Crystal  Space group  System  Theory  Remark  Result
IGZO (ZnInGaO4)  R3m, no. 160  W_{In} defect, ordered model, q = +2, 1 unpaired electron(s), no phonon–free-carrier scattering, 1×10²⁰ cm⁻³ defects, direction-averaged  PBEsol (partly with r2SCAN force constants) + T-matrix and Boltzmann transport  the same calculation in r2SCAN missed its lab check on dopants that give free carriers; the defect's scattering is probably a little low; leaves out scattering by the defect's spin or reorientation; the change in the bonds probably reaches beyond the atoms calculated; the real, disordered material conducts heat much less well; sensitive to a small gap between the defect's levels  κL (300 K, boundary MFP 20 nm) 4.46 W/(m·K); κL (300 K, boundary MFP 100 nm) 7.13 W/(m·K); κL (300 K, boundary MFP 1000 nm) 11.4 W/(m·K)
V_Ga near the interface of pseudomorphic Al0.5Ga0.5N on GaN(0001)  -  in Al0.5Ga0.5N, 1.0 Å from interface 2 (GaN (000-1), N face, against Al0.5Ga0.5N), 4 N neighbours  TASK  one site in one model; one charge is only metastable; a broken-symmetry spin state; the same calculation in HSE06 missed its lab check  trap energy ET − EV for the +1/0 transition, with respect to the GaN valence band -0.08 eV
O vacancy filled by one H in amorphous SnO2  -  mean over 7 sampled sites with 3 Sn nearby  HSE06  a learned potential made the glass; not checked against measurements; in r2SCAN it would probably ionise first at some sites  ΔE‡ of the lowest-barrier hop from H on metal to hydroxyl, defect charge +1 0.91 eV
the reaction Mo(CH2CHCH2)Cp(CO)2* → Mo(CH2CCH2)Cp(CO)2* + H* on Mo(321) precovered with 1.8 CH2CHCH2 per nm²  -  1.67 nm² cell  harmonic transition-state theory on r2SCAN+rVV10//rev-vdW-DF2  the same calculation in rev-vdW-DF2 missed its lab check on clean surfaces' barriers; the layer rearranges into a higher form than its reference, and a lower one may exist; the search may have missed a lower arrangement of the layer; may be too fast, as any rise to the separated fragments isn't counted  log10(reaction probability per collision from the gas) at 300 °C, site blocking by the layer ignored 0.0
rutile (titania)  -  Rh_{Ti} defect, m = 2 μB (q = +1) and 1 μB (q = 0), metastable geometry for q = +1 and 0  HISS  depends on the cell's size; such values missed their lab check  emission bandwidth at 0 K for electron capture by a center of charge +1 0.50 eV
bare β-Si3N4(0001)  -  reaction Ti(NMe2)4 → Ti(NMe2)3* + NMe2* (dissociative adsorption), 1.50 nm² cell  r2SCAN+rVV10  charges from the smooth valence density  Σq_Bader over the gas-derived atoms at the TS -0.36 e
monoclinic zirconium oxide  P2_1/c, no. 14  S_{O} defect, charge +3, spin 1/2, on the O site with 3 Zr at a mean 2.09 Å, about C1 symmetry, nucleus: S with 1 O at 1.64 Å and 4 Zr at 2.52 to 3.09 Å, part of the defect and with the most spin  r2SCAN on HSE06 geometries  this charge is never the stable one; the isotropic part lacks core polarization  isotropic ³³S hyperfine constant 120 MHz; ³³S axial hyperfine coupling constant b (where A∥ = a + 2b) 56.3 MHz
hydrolytic cleavage of the silicon–oxygen bond of the SiO2 model compound Si(OSiH3)(OH)2-OSiH3 by H3O⁺ in aqueous acid  -  6 additional explicit H₂O, etchant at 1 mol L⁻¹, associative reaction path  ωB97M-V/SMD//B3LYP-D4  this method missed its lab check; probably too high, as the hydronium must stay beside the bond  ΔG‡(25 °C, largest rise from reactants or any earlier minimum) 78.6 kJ mol⁻¹; log10 k (Eyring, per bond, k in s⁻¹, 25 °C, 1 M etchant) -1.0; log k2 (Eyring, per bond, k2 in M⁻¹ s⁻¹, 25 °C, infinite dilution) -1.0
amorphous Ga-Zn oxide (Ga:Zn = 1:1)  -  Ga atom (with a share of the trapped electrons; neighbours O at 1.84, 1.97 and 2.02 Å; nearest metal Zn at 2.33 Å; 2.67 Å from the defect) at interstitial H (charge -1; as a hydroxyl; nearest metals Zn at 2.4 Å, Zn at 2.4 Å, Zn at 2.5 Å, Zn at 2.6 Å and Ga at 2.7 Å)  LAK on r2SCAN geometries  such values missed their lab check; a learned potential made the glass; metals trap two of the electrons; includes a lasting rearrangement of the glass  nuclear quadrupole coupling constant C_Q of ⁷¹Ga -33.2 MHz; η (EFG) 0.85
formation of AlCl2* and Cl* from AlCl3* on the Al/Rh-terminated RhAl(110) slab at an initial coverage of 15.8 Rh* per nm²  -  slab cell with a surface area of 1.01 nm²  harmonic transition-state theory on rev-vdW-DF2  this method missed its lab check on clean surfaces' barriers; may be too fast, as any rise to the separated fragments isn't counted  log10 of the reactive sticking probability at 300 °C 0.0
the transition state of the gas-phase protolysis SiCl(CH3)3 + CH3SH → Si(CH3)3(SCH3) + HCl  -  singlet path  ωB97X-D3(BJ)  -  incipient H–Cl bond distance 2.21 Å; forming-bond H-Cl Mayer BO 0.09
clean TiN(100)  -  Mo atom (bonded to O and 4 Cl, and to N of the surface) of intact adsorbed MoOCl4, at a coverage of 0.86/nm²  RPBE ΔSCF on r2SCAN+rVV10 geometries  not checked against measurements; partly dissociated, with a bond stretched by over 18%; may be in another magnetic state; less sure for a transition metal in a compound  EB(Mo 3d5/2) + φ(adsorbate-free surface) − EB(Mo 3d5/2 of gaseous MoOCl4, site bonded to O and 4 Cl) -8.37 eV